Fe2B7 (C2/m) was studied in DFT (r2SCAN), where its smallest principal plasma frequency equals 1.12 eV, its maximum directional plasma frequency ωp,max equals 2.49 eV, its square root of the Fermi-surface average of v_F² equals 2.80 10⁵ m/s, its resistivity scaling figure of merit ρ0 × λ equals 37.8 10⁻¹⁶ Ω m², its best-axis resistivity scaling figure of merit ρ0 × λ equals 25.2 10⁻¹⁶ Ω m² and its ρ0λ along the worst transport axis equals 109.3 10⁻¹⁶ Ω m².

La4Cu2S3 (P-3m1) was studied in DFT (r2SCAN), where its smallest principal plasma frequency equals 2.87 eV, its maximum directional plasma frequency ωp,max equals 3.56 eV, its square root of the Fermi-surface average of v_F² equals 4.24 10⁵ m/s, its resistivity scaling figure of merit ρ0 × λ equals 19.5 10⁻¹⁶ Ω m², its best-axis resistivity scaling figure of merit ρ0 × λ equals 17.4 10⁻¹⁶ Ω m² and its ρ0λ along the worst transport axis equals 26.0 10⁻¹⁶ Ω m².

Hg9Te (P2_1, #4) was studied in DFT (r2SCAN), where its smallest principal plasma frequency equals 1.40 eV, its maximum directional plasma frequency ωp,max equals 3.05 eV, its square root of the Fermi-surface average of v_F² equals 6.32 10⁵ m/s, its resistivity scaling figure of merit ρ0 × λ equals 63.2 10⁻¹⁶ Ω m², its best-axis resistivity scaling figure of merit ρ0 × λ equals 42.4 10⁻¹⁶ Ω m² and its ρ0λ along the worst transport axis equals 136.0 10⁻¹⁶ Ω m².

Mn2Th4Sb3N4 (I4/mmm) was studied in DFT (r2SCAN), where its smallest principal plasma frequency equals 0.12 eV, its maximum directional plasma frequency ωp,max equals 3.15 eV, its square root of the Fermi-surface average of v_F² equals 5.91 10⁵ m/s, its resistivity scaling figure of merit ρ0 × λ equals 48.2 10⁻¹⁶ Ω m², its best-axis resistivity scaling figure of merit ρ0 × λ equals 32.2 10⁻¹⁶ Ω m² and its charge-current spin polarization Pj (majority spin positive) equals 0.0 %.

Hg2AuGaO4 (P2/m, #10) was studied in DFT (r2SCAN), where its smallest principal plasma frequency equals 0.46 eV, its maximum directional plasma frequency ωp,max equals 1.22 eV, its square root of the Fermi-surface average of v_F² equals 2.76 10⁵ m/s, its resistivity scaling figure of merit ρ0 × λ equals 182.0 10⁻¹⁶ Ω m², its best-axis resistivity scaling figure of merit ρ0 × λ equals 101.4 10⁻¹⁶ Ω m² and its ρ0λ along the worst transport axis equals 622.7 10⁻¹⁶ Ω m².

Within DFT (r2SCAN), AuIn2 (Fm-3m, #225) is found to have a smallest principal plasma frequency of 7.64 eV, a maximum directional plasma frequency ωp,max of 7.64 eV, a square root of the Fermi-surface average of v_F² of 12.66 10⁵ m/s, a resistivity scaling figure of merit ρ0 × λ of 11.1 10⁻¹⁶ Ω m², a best-axis resistivity scaling figure of merit ρ0 × λ of 11.1 10⁻¹⁶ Ω m² and a ρ0λ along the worst transport axis of 11.1 10⁻¹⁶ Ω m².

LaIrSi3 (I4mm) was studied in DFT (r2SCAN), where its smallest principal plasma frequency equals 4.00 eV, its maximum directional plasma frequency ωp,max equals 4.08 eV, its square root of the Fermi-surface average of v_F² equals 6.03 10⁵ m/s, its resistivity scaling figure of merit ρ0 × λ equals 19.2 10⁻¹⁶ Ω m², its best-axis resistivity scaling figure of merit ρ0 × λ equals 17.8 10⁻¹⁶ Ω m² and its ρ0λ along the worst transport axis equals 20.0 10⁻¹⁶ Ω m².

Within DFT (r2SCAN), Mg3Pt4Zn (P4/mmm) is found to have a smallest principal plasma frequency of 6.14 eV, a maximum directional plasma frequency ωp,max of 7.53 eV, a square root of the Fermi-surface average of v_F² of 11.00 10⁵ m/s, a resistivity scaling figure of merit ρ0 × λ of 13.0 10⁻¹⁶ Ω m², a best-axis resistivity scaling figure of merit ρ0 × λ of 10.0 10⁻¹⁶ Ω m² and a ρ0λ along the worst transport axis of 15.2 10⁻¹⁶ Ω m².

Sc4Hf3Os5 (P4/mmm, #123) was studied in DFT (r2SCAN), where its smallest principal plasma frequency equals 1.65 eV, its maximum directional plasma frequency ωp,max equals 2.33 eV, its square root of the Fermi-surface average of v_F² equals 4.88 10⁵ m/s, its resistivity scaling figure of merit ρ0 × λ equals 58.7 10⁻¹⁶ Ω m², its best-axis resistivity scaling figure of merit ρ0 × λ equals 49.5 10⁻¹⁶ Ω m² and its ρ0λ along the worst transport axis equals 93.5 10⁻¹⁶ Ω m².

Within DFT (r2SCAN), LaPt2Si (Cmcm) is found to have a smallest principal plasma frequency of 4.18 eV, a maximum directional plasma frequency ωp,max of 4.57 eV, a square root of the Fermi-surface average of v_F² of 5.01 10⁵ m/s, a resistivity scaling figure of merit ρ0 × λ of 13.8 10⁻¹⁶ Ω m², a best-axis resistivity scaling figure of merit ρ0 × λ of 12.6 10⁻¹⁶ Ω m² and a ρ0λ along the worst transport axis of 14.9 10⁻¹⁶ Ω m².

La2AlGe2 (Amm2, #38) was studied in DFT (r2SCAN), where its smallest principal plasma frequency equals 1.84 eV, its maximum directional plasma frequency ωp,max equals 2.77 eV, its square root of the Fermi-surface average of v_F² equals 3.52 10⁵ m/s, its resistivity scaling figure of merit ρ0 × λ equals 35.5 10⁻¹⁶ Ω m², its best-axis resistivity scaling figure of merit ρ0 × λ equals 26.1 10⁻¹⁶ Ω m² and its ρ0λ along the worst transport axis equals 51.5 10⁻¹⁶ Ω m².

Within DFT (r2SCAN), HfMoTe2S2 (P3m1, #156) is found to have a smallest principal plasma frequency of 0.03 eV, a maximum directional plasma frequency ωp,max of 0.43 eV, a square root of the Fermi-surface average of v_F² of 1.38 10⁵ m/s, a resistivity scaling figure of merit ρ0 × λ of 606.5 10⁻¹⁶ Ω m², a best-axis resistivity scaling figure of merit ρ0 × λ of 406.3 10⁻¹⁶ Ω m² and a charge-current spin polarization Pj (majority spin positive) of 0.0 %.

Within DFT (r2SCAN), HfRhSn (F-43m) is found to have a smallest principal plasma frequency of 3.92 eV, a maximum directional plasma frequency ωp,max of 3.92 eV, a square root of the Fermi-surface average of v_F² of 3.26 10⁵ m/s, a resistivity scaling figure of merit ρ0 × λ of 11.4 10⁻¹⁶ Ω m², a best-axis resistivity scaling figure of merit ρ0 × λ of 11.4 10⁻¹⁶ Ω m² and a ρ0λ along the worst transport axis of 11.4 10⁻¹⁶ Ω m².

Within DFT (r2SCAN), ZrRhSn (P-62m, #189) is found to have a smallest principal plasma frequency of 0.94 eV, a maximum directional plasma frequency ωp,max of 4.44 eV, a square root of the Fermi-surface average of v_F² of 4.92 10⁵ m/s, a resistivity scaling figure of merit ρ0 × λ of 34.7 10⁻¹⁶ Ω m², a best-axis resistivity scaling figure of merit ρ0 × λ of 12.8 10⁻¹⁶ Ω m² and a ρ0λ along the worst transport axis of 234.9 10⁻¹⁶ Ω m².

BC8 Sn was studied in DFT (r2SCAN), where its smallest principal plasma frequency equals 2.08 eV, its maximum directional plasma frequency ωp,max equals 2.08 eV, its square root of the Fermi-surface average of v_F² equals 5.62 10⁵ m/s, its resistivity scaling figure of merit ρ0 × λ equals 67.7 10⁻¹⁶ Ω m², its best-axis resistivity scaling figure of merit ρ0 × λ equals 67.7 10⁻¹⁶ Ω m² and its ρ0λ along the worst transport axis equals 67.7 10⁻¹⁶ Ω m².

Th6Bi2Sb (I4/mmm, #139) was studied in r2SCAN+rVV10, where its smallest principal plasma frequency equals 2.96 eV, its maximum directional plasma frequency ωp,max equals 4.34 eV, its square root of the Fermi-surface average of v_F² equals 5.12 10⁵ m/s, its resistivity scaling figure of merit ρ0 × λ equals 17.2 10⁻¹⁶ Ω m², its best-axis resistivity scaling figure of merit ρ0 × λ equals 14.7 10⁻¹⁶ Ω m² and its ρ0λ along the worst transport axis equals 26.3 10⁻¹⁶ Ω m².

Within DFT (r2SCAN), Pt5Cu4Sb (P-1, #2) is found to have a smallest principal plasma frequency of 4.50 eV, a maximum directional plasma frequency ωp,max of 6.26 eV, a square root of the Fermi-surface average of v_F² of 6.56 10⁵ m/s, a resistivity scaling figure of merit ρ0 × λ of 12.3 10⁻¹⁶ Ω m², a best-axis resistivity scaling figure of merit ρ0 × λ of 9.1 10⁻¹⁶ Ω m² and a ρ0λ along the worst transport axis of 15.6 10⁻¹⁶ Ω m².

Y2Rh3PtSi4 (Ibam) was studied in DFT (r2SCAN), where its smallest principal plasma frequency equals 3.00 eV, its maximum directional plasma frequency ωp,max equals 4.10 eV, its square root of the Fermi-surface average of v_F² equals 4.47 10⁵ m/s, its resistivity scaling figure of merit ρ0 × λ equals 20.8 10⁻¹⁶ Ω m², its best-axis resistivity scaling figure of merit ρ0 × λ equals 15.8 10⁻¹⁶ Ω m² and its ρ0λ along the worst transport axis equals 27.3 10⁻¹⁶ Ω m².

Within r2SCAN+rVV10, La2RhI2 (R-3m) is found to have a smallest principal plasma frequency of 0.63 eV, a maximum directional plasma frequency ωp,max of 2.67 eV, a square root of the Fermi-surface average of v_F² of 3.26 10⁵ m/s, a resistivity scaling figure of merit ρ0 × λ of 33.5 10⁻¹⁶ Ω m², a best-axis resistivity scaling figure of merit ρ0 × λ of 23.1 10⁻¹⁶ Ω m² and a ρ0λ along the worst transport axis of 338.5 10⁻¹⁶ Ω m².